Computed values

(010)-oriented MgZnO₂ surface (C2/m, #12), 6.0 Å thin film / RPBE / ionization potential 4.35 eV